Calculated properties

B4 MgO with 6 Be_Mg per 16 f.u. (one quasi-random cell, stress-free) was studied in LDA (remark: not checked against measurements; the rock-salt cell is probably only metastable; the rock-salt cell is far from its ideal form; the wurtzite cell's phonons weren't tested), where its energy above the rock-salt phase equals -58.1 meV per formula unit.

Within LDA, B4 MgO with 1 Zn_Mg per 16 f.u. (stress-free) (remark: not checked against measurements; the wurtzite cell's phonons weren't tested) is found to have an energy above the rock-salt phase of 148.3 meV per formula unit.